Task: estimate the r²SCAN + spin-orbit coupling result for TiAu4In in Pmmm.
Answer: magneto-crystalline anisotropy energy density K$_{MCA}$ 0.055 MJ/m³ and magnetic anisotropy energy (MAE) 0.037 meV per magnetic atom

Q: What does r²SCAN + spin-orbit coupling give for Mn$_2$Rh$_9$Ir in P4/mmm, #123?
A: The magneto-crystalline anisotropy energy density K$_{MCA}$ is -0.27 MJ/m³ and the magnetic anisotropy energy (MAE) is -0.14 meV per magnetic atom.

Task: estimate the r²SCAN + spin-orbit coupling result for NbMnGe in P4/nmm.
Answer: magneto-crystalline anisotropy energy density K$_{MCA}$ 1.09 MJ/m³, magnetic anisotropy energy (MAE) 0.30 meV per magnetic atom, magnetic anisotropy field H$_K$ 4.4 T, magnetic hardness parameter 1.89 and theoretical limit of the magnetic energy product (BH)_max 76 kJ/m³

Task: estimate the r²SCAN + spin-orbit coupling result for MnRu3 in Imm2.
Answer: magneto-crystalline anisotropy energy density K$_{MCA}$ 0.62 MJ/m³ and magnetic anisotropy energy (MAE) 0.21 meV per magnetic atom

Task: estimate the r²SCAN + spin-orbit coupling result for MgFeTeO$_6$ in P312, #149.
Answer: magneto-crystalline anisotropy energy density K$_{MCA}$ 1.83 MJ/m³ and magnetic anisotropy energy (MAE) 1.1 meV per magnetic atom

Task: estimate the r²SCAN + spin-orbit coupling result for Nb$_2$Co$_3$B$_2$ in C2/m, #12.
Answer: magneto-crystalline anisotropy energy density K$_{MCA}$ 0.55 MJ/m³ and magnetic anisotropy energy (MAE) 0.13 meV per magnetic atom

Task: estimate the r²SCAN + spin-orbit coupling result for SrFe$_2$(P$_2$O$_7$)$_2$ in P-1, #2.
Answer: magneto-crystalline anisotropy energy density K$_{MCA}$ 0.034 MJ/m³ and magnetic anisotropy energy (MAE) 0.027 meV per magnetic atom

Q: What does r²SCAN + spin-orbit coupling give for ordered Zr$_{0.2}$Ti$_{0.8}$Mn in P4/mmm, #123?
A: The magneto-crystalline anisotropy energy density K$_{MCA}$ is 0.046 MJ/m³, the magnetic anisotropy energy (MAE) is 0.0087 meV per magnetic atom, the magnetic anisotropy field H$_K$ is 0.21 T, the magnetic hardness parameter is 0.43 and the theoretical limit of the magnetic energy product (BH)_max is 58 kJ/m³.

Task: estimate the r²SCAN + spin-orbit coupling result for FeCo$_4$Al$_5$ in P4/mmm, #123.
Answer: magneto-crystalline anisotropy energy density K$_{MCA}$ -0.053 MJ/m³ and magnetic anisotropy energy (MAE) -0.0076 meV per magnetic atom

Task: estimate the r²SCAN + spin-orbit coupling result for Mn$_2$Al in I4/mmm, #139.
Answer: magneto-crystalline anisotropy energy density K$_{MCA}$ 1.00 MJ/m³ and magnetic anisotropy energy (MAE) 0.13 meV per magnetic atom

Q: What does r²SCAN + spin-orbit coupling give for Co$_2$Ni in Pnma, #62?
A: The magneto-crystalline anisotropy energy density K$_{MCA}$ is 0.42 MJ/m³, the magnetic anisotropy energy (MAE) is 0.028 meV per magnetic atom, the magnetic anisotropy field H$_K$ is 0.65 T, the magnetic hardness parameter is 0.45 and the theoretical limit of the magnetic energy product (BH)_max is 490 kJ/m³.

Task: estimate the r²SCAN + spin-orbit coupling result for Ni$_2$Rh$_4$IrPt$_2$ in C2/m, #12.
Answer: magneto-crystalline anisotropy energy density K$_{MCA}$ 2.37 MJ/m³, magnetic anisotropy energy (MAE) 0.30 meV per magnetic atom, magnetic anisotropy field H$_K$ 13 T, magnetic hardness parameter 3.87 and theoretical limit of the magnetic energy product (BH)_max 40 kJ/m³

Task: estimate the r²SCAN + spin-orbit coupling result for MgCr$_2$HfS$_6$ in R3, #146.
Answer: magneto-crystalline anisotropy energy density K$_{MCA}$ -0.049 MJ/m³ and magnetic anisotropy energy (MAE) -0.029 meV per magnetic atom

Task: estimate the r²SCAN + spin-orbit coupling result for Ta2Fe7 in Fmmm.
Answer: magneto-crystalline anisotropy energy density K$_{MCA}$ 0.72 MJ/m³, magnetic anisotropy energy (MAE) 0.075 meV per magnetic atom, magnetic anisotropy field H$_K$ 1.2 T, magnetic hardness parameter 0.63 and theoretical limit of the magnetic energy product (BH)_max 458 kJ/m³

Q: What does r²SCAN + spin-orbit coupling give for Fe$_6$CoPd$_5$ in Immm, #71?
A: The magneto-crystalline anisotropy energy density K$_{MCA}$ is 0.53 MJ/m³, the magnetic anisotropy energy (MAE) is 0.076 meV per magnetic atom, the magnetic anisotropy field H$_K$ is 0.83 T, the magnetic hardness parameter is 0.51 and the theoretical limit of the magnetic energy product (BH)_max is 517 kJ/m³.

Task: estimate the r²SCAN + spin-orbit coupling result for Co$_3$PdGa$_4$ in Pmmm, #47.
Answer: magneto-crystalline anisotropy energy density K$_{MCA}$ 0.032 MJ/m³ and magnetic anisotropy energy (MAE) 0.0067 meV per magnetic atom

Task: estimate the r²SCAN + spin-orbit coupling result for La$_2$CoZnC in P4/mmm, #123.
Answer: magneto-crystalline anisotropy energy density K$_{MCA}$ 0.39 MJ/m³ and magnetic anisotropy energy (MAE) 0.26 meV per magnetic atom

Task: estimate the r²SCAN + spin-orbit coupling result for Ni$_5$Ir$_2$Zn in Fmm2, #42.
Answer: magneto-crystalline anisotropy energy density K$_{MCA}$ 1.39 MJ/m³, magnetic anisotropy energy (MAE) 0.12 meV per magnetic atom, magnetic anisotropy field H$_K$ 7.4 T, magnetic hardness parameter 2.81 and theoretical limit of the magnetic energy product (BH)_max 44 kJ/m³

Q: What does r²SCAN + spin-orbit coupling give for FeNi2GaN in P4/mmm?
A: The magneto-crystalline anisotropy energy density K$_{MCA}$ is -0.84 MJ/m³ and the magnetic anisotropy energy (MAE) is -0.28 meV per magnetic atom.

Q: What does r²SCAN + spin-orbit coupling give for Ti$_2$CoGa$_3$ in P6$_3$/mmc, #194?
A: The magneto-crystalline anisotropy energy density K$_{MCA}$ is 0.14 MJ/m³, the magnetic anisotropy energy (MAE) is 0.025 meV per magnetic atom, the magnetic anisotropy field H$_K$ is 0.93 T, the magnetic hardness parameter is 1.12 and the theoretical limit of the magnetic energy product (BH)_max is 28 kJ/m³.

Task: estimate the r²SCAN + spin-orbit coupling result for Co$_7$Pt$_3$ in C2/m, #12.
Answer: magneto-crystalline anisotropy energy density K$_{MCA}$ 0.96 MJ/m³, magnetic anisotropy energy (MAE) 0.11 meV per magnetic atom, magnetic anisotropy field H$_K$ 1.7 T, magnetic hardness parameter 0.78 and theoretical limit of the magnetic energy product (BH)_max 395 kJ/m³

Task: estimate the r²SCAN + spin-orbit coupling result for CrFe$_2$Pd$_8$ in C2/m, #12.
Answer: magneto-crystalline anisotropy energy density K$_{MCA}$ 0.65 MJ/m³

Q: What does r²SCAN + spin-orbit coupling give for VMn$_3$Ru$_4$ in Pmmm, #47?
A: The magneto-crystalline anisotropy energy density K$_{MCA}$ is 0.16 MJ/m³, the magnetic anisotropy energy (MAE) is 0.036 meV per magnetic atom, the magnetic anisotropy field H$_K$ is 0.36 T, the magnetic hardness parameter is 0.40 and the theoretical limit of the magnetic energy product (BH)_max is 216 kJ/m³.

Q: What does r²SCAN + spin-orbit coupling give for Nb$_2$Fe$_3$Ga in P6$_3$/mmc, #194?
A: The magneto-crystalline anisotropy energy density K$_{MCA}$ is 0.97 MJ/m³ and the magnetic anisotropy energy (MAE) is 0.17 meV per magnetic atom.

Q: What does r²SCAN + spin-orbit coupling give for orthorhombic Fe$_3$B in Pnma, #62?
A: The magneto-crystalline anisotropy energy density K$_{MCA}$ is 0.016 MJ/m³ and the magnetic anisotropy energy (MAE) is 0.0013 meV per magnetic atom.
When Fe3B (tetragonal, I-4) is measured, the magnetic anisotropy constant is -0.32 MJ/m³ (298 K).

Task: estimate the r²SCAN + spin-orbit coupling result for WFeCo$_2$ in P4/mmm, #123.
Answer: magneto-crystalline anisotropy energy density K$_{MCA}$ -0.96 MJ/m³ and magnetic anisotropy energy (MAE) -0.28 meV per magnetic atom

Task: estimate the r²SCAN + spin-orbit coupling result for Mn5Rh in Amm2.
Answer: magneto-crystalline anisotropy energy density K$_{MCA}$ 0.17 MJ/m³ and magnetic anisotropy energy (MAE) 0.018 meV per magnetic atom

Task: estimate the r²SCAN + spin-orbit coupling result for Ni$_3$Pd$_2$Cu in C2/m, #12.
Answer: magneto-crystalline anisotropy energy density K$_{MCA}$ 0.058 MJ/m³ and magnetic anisotropy energy (MAE) 0.0090 meV per magnetic atom

Task: estimate the r²SCAN + spin-orbit coupling result for Mn4GeSe8 in R-3m.
Answer: magneto-crystalline anisotropy energy density K$_{MCA}$ -0.054 MJ/m³ and magnetic anisotropy energy (MAE) -0.024 meV per magnetic atom

Task: estimate the r²SCAN + spin-orbit coupling result for CrNiB$_3$ in Cmcm, #63.
Answer: magneto-crystalline anisotropy energy density K$_{MCA}$ 0.017 MJ/m³ and magnetic anisotropy energy (MAE) 0.0041 meV per magnetic atom

Task: estimate the r²SCAN + spin-orbit coupling result for Zr$_5$FeRu$_4$ in P4/mmm, #123.
Answer: magneto-crystalline anisotropy energy density K$_{MCA}$ -0.037 MJ/m³ and magnetic anisotropy energy (MAE) -0.040 meV per magnetic atom

Q: What does r²SCAN + spin-orbit coupling give for CrRuRhGe in F-43m, #216?
A: The magneto-crystalline anisotropy energy density K$_{MCA}$ is 0.18 MJ/m³ and the magnetic anisotropy energy (MAE) is 0.061 meV per magnetic atom.